At the a mean-field microkinetic model on r2SCAN+rVV10//rev-vdW-DF2 (worse than guessing on published processes) level, thermal ALD of Ir on Ir(111) from Ir(C2H4)2(acac), then O3 (doses: 10 Pa for 2 s then 100 Pa for 10 s, with 5 s purges, acac: acetylacetonate) (remark: this model missed its lab check; the model has no sink for the precursor's carbon, so any that stays limits growth; no sign that the precursor is stable; saturation is unsure, as dense layers rebuild the surface) shows a highest temperature of the ALD window, scanned from 50 to 400 °C of 400 °C.
According to a mean-field microkinetic model on optB88-vdW//rev-vdW-DF2 (worse than guessing on published processes), thermal atomic layer deposition of rhodium on Rh(111) with (EtCp)Rh(CHD) followed by HI and then H₂ (doses: 10 Pa for 2 s then 100 Pa for 10 s then 100 Pa for 10 s, with 5 s purges, chd: 1,3-cyclohexadiene) (remark: this model missed its lab check; the model has no sink for the precursor's carbon, so any that stays limits growth; no sign that the precursor is stable) has a highest temperature of the ALD window, scanned from 50 to 400 °C of 400 °C.
According to a mean-field microkinetic model on rev-vdW-DF2 (worse than guessing on published processes), Ru growth on Ru(0001) by thermal ALD with EBBDRu followed by N₂H₄ (doses: 10 Pa for 2 s then 100 Pa for 10 s, with 5 s purges, PhEt: ethylbenzene) (remark: this model missed its lab check; the precursor already loosens a ligand as it lands; the model has no sink for the precursor's carbon, so any that stays limits growth; no sign that the precursor is stable; rests on which adsorbates are assumed to crowd each other; the precursor may go on decomposing, so the real window may end far lower; the film may be impure) has a highest temperature of the ALD window, scanned from 50 to 400 °C of 400 °C.
At the a mean-field microkinetic model on rev-vdW-DF2 (worse than guessing on published processes) level, thermally activated (plasma-free) ALD of RhAl on RhAl(110) exposing both Al and Rh, exposures in the order Rh(CH₂CHCH₂)₃, AlCl₃, H₂ (doses: 10 Pa for 2 s then 100 Pa for 10 s then 100 Pa for 10 s, with 5 s purges) (remark: this model missed its lab check; the model has no sink for the precursor's carbon, so any that stays limits growth; no sign that the precursor is stable; rests on which adsorbates are assumed to crowd each other; the precursor may go on decomposing, so the real window may end far lower; the film may be impure) shows a highest temperature of the ALD window, scanned from 50 to 400 °C of 400 °C.
According to a mean-field microkinetic model on RPBE//rev-vdW-DF2 (worse than guessing on published processes), ABC-type thermal ALD of Mo on Mo(110) (A = Mo(C₆H₆)₂, B = O₃, C = H₂) (doses: 10 Pa for 2 s then 100 Pa for 10 s then 100 Pa for 10 s, with 5 s purges) (remark: this model missed its lab check; the model has no sink for the precursor's carbon, so any that stays limits growth; no sign that the precursor is stable; saturation is unsure, as dense layers rebuild the surface; near this end, growth that counts as self-limited may still rise with the dose) has a highest temperature of the ALD window, scanned from 50 to 400 °C of 150 °C.
According to a mean-field microkinetic model on rev-vdW-DF2 (worse than guessing on published processes), thermal atomic layer deposition of RhSi from Rh(CH₂CHCH₂)₃ and then SiH₂Cl₂ on the silicon-terminated RhSi(011) surface (MnP structure, b < a < c) (doses: 10 Pa for 2 s then 100 Pa for 10 s, with 5 s purges) (remark: this model missed its lab check; growth from the precursor alone may be false; the precursor already loosens a ligand as it lands; the model has no sink for the precursor's carbon, so any that stays limits growth; no sign that the precursor is stable; some by-products' volatility is assumed; the precursor may go on decomposing, so the real window may end far lower; the film may be impure) has a highest temperature of the ALD window, scanned from 50 to 400 °C of 300 °C.
At the a mean-field microkinetic model on optB88-vdW//rev-vdW-DF2 (worse than guessing on published processes) level, thermal ALD of RuSi on Ru/Si-terminated CsCl-type RuSi(110) from Ru(Me-amd)2(CO)2, then SiHCl3, then H2 (doses: 10 Pa for 2 s then 100 Pa for 10 s then 100 Pa for 10 s, with 5 s purges, Me-amd: N,N'-dimethylacetamidinate) (remark: this model missed its lab check; growth from the precursor alone may be false; the model has no sink for the precursor's carbon, so any that stays limits growth; no sign that the precursor is stable; some by-products' volatility is assumed; saturation is unsure, as dense layers rebuild the surface; a dose's limit may be the assumed depth at some temperatures) shows a highest temperature of the ALD window, scanned from 50 to 400 °C of 350 °C.